Mg19SbCN9S2 (P63/mmc) was studied in DFT-r2SCAN, where its net magnetic moment μ equals 0.00 μB/atom.
Within DFT-r2SCAN, Li6Fe5CoAs6 (C222) is found to have a net magnetic moment μ of 0.00 μB/atom.